First-principles data

gas-phase reaction SiCl(CH3)3 + cyclo[NHSiH2NHSiH2] → Si(CH3)3(cyclo[NSiH2NHSiH2]) + HCl, second reactant: a molecular model of a silazane ring of two Si; surface modeled: silicon nitride by ωB97X-D3(BJ) (remark: a structure keeps a stray imaginary mode) => H–N bond length (reacting bond, second reactant) 1.00 Å, BO_Mayer(H–N) of the reacting bond in reactant 2 0.96
reactant complex of the gas-phase reaction CoCp(CO) + SiH3NHSiH3 → CoH(N(SiH3)2)Cp(CO), triplet; second reactant: a molecular model of an imide bridge; surface modeled: silicon nitride by ωB97X-D3(BJ) => H–N distance (bond broken in the reaction) 1.01 Å, Mayer bond order of the reaction's scissile H–N bond 0.90, distance between the Co and H atoms that become bonded in the reaction 2.71 Å, Mayer bond order for the cobalt–hydrogen bond established in the course of the reaction 0.02, distance between the Co and N atoms that become bonded in the reaction 2.38 Å, Mayer bond order for the cobalt–nitrogen bond established in the course of the reaction 0.17
reactant complex of the gas-phase protolysis Rh(Me-amd)(CO)2 + HCOOH → Rh(HCOO)(CO)2 + HMe-amd, singlet; HMe-amd: N,N'-dimethylacetamidine, Me-amd: N,N'-dimethylacetamidinate by ωB97X-D3(BJ) => distance between the H and N atoms that become bonded in the reaction 1.74 Å, Mayer bond order for the hydrogen–nitrogen bond established in the course of the reaction 0.07
transition state of the gas-phase silylation Cu(iPr-amd) + SiH4 → Cu(SiH3) + HiPr-amd, singlet path; HiPr-amd: N,N'-diisopropylacetamidine, iPr-amd: N,N'-diisopropylacetamidinate by ωB97X-D3(BJ) => bond-forming H···N distance 1.50 Å, Mayer bond order between the bond-forming H and N atoms 0.22
reactant complex of the gas-phase reaction Si(CH3)3(NHSi(CH3)3) + Si(OH)(NH2)3 → Si(CH3)3(OSi(NH2)3) + Si(CH3)3(NH2), singlet; second reactant: a molecular model of a silanol on nitride; surface modeled: silicon nitride by ωB97X-D3(BJ) => distance between the H and N atoms that become bonded in the reaction 1.98 Å, Mayer bond order for the hydrogen–nitrogen bond established in the course of the reaction 0.08
gas-phase reaction Al(CH3CH(CH3)O)(CH3)2 + cyclo[NHSiH2NHSiH2] → Al(cyclo[NSiH2NHSiH2])(CH3CH(CH3)O)(CH3) + CH4, second reactant: a molecular model of a silazane ring of two Si; surface modeled: silicon nitride by ωB97X-D3(BJ) (remark: a structure keeps a stray imaginary mode) => H–N bond length (reacting bond, second reactant) 1.00 Å, BO_Mayer(H–N) of the reacting bond in reactant 2 0.96
precursor complex for gas-phase formation of MoO(NH$_2$NH)(OH)F$_2$ by addition of MoO$_2$F$_2$ and N$_2$H$_4$, total electron spin 0 by ωB97X-D3(BJ) => H–N distance (bond broken in the reaction) 1.02 Å, Mayer bond order of the reaction's scissile H–N bond 0.98, distance between the Mo and N atoms that become bonded in the reaction 2.25 Å, Mayer bond order for the molybdenum–nitrogen bond established in the course of the reaction 0.53, distance between the H and O atoms that become bonded in the reaction 2.54 Å, Mayer bond order for the hydrogen–oxygen bond established in the course of the reaction 0.00
the transition state of the gas-phase silylation SiH3N(CH3)2 + SiHCl3 → SiH3SiCl3 + HN(CH3)2, singlet path, step 1 of 2 by ωB97X-D3(BJ) => distance between the H and N atoms that become bonded in the reaction 1.03 Å, Mayer bond order for the hydrogen–nitrogen bond established in the course of the reaction 0.87